Computed values

Compound, Case, Theory, Remark, Ground-state Bader charge of Pt [e], "Final-state Bader charge of Pt, including the core-hole charge [e]"
pristine Pt(111), "surface Pt atom (bonded to 9 Pt, and to Si of the adsorbate; 0.1 Å above the adsorbate-free surface's top heavy atom) beside reacted Si2H6 (split into 2 × SiH (on Pt) and 4 × H (on Pt)), adsorbed at a surface density of 0.94 × 10¹⁴ per cm²", r2SCAN on r2SCAN+rVV10 geometries, other products may be lower, -0.51, -0.38